DFT results

- interstitial H near Si3N4 on polar GaN faces, 2.5 Å into GaN from interface 2, N face (000-1) of GaN against Si3N4, bonded to 1 N at charge +1 and to 2 Ga at charge -1: r2SCAN (remark: one site in one model; a metastable level in HSE06; the H stays a proton, with its electrons on the stack's own atoms; the same calculation in HSE06 missed its lab check) (0/-1) charge transition level above the VBM of GaN 2.15 eV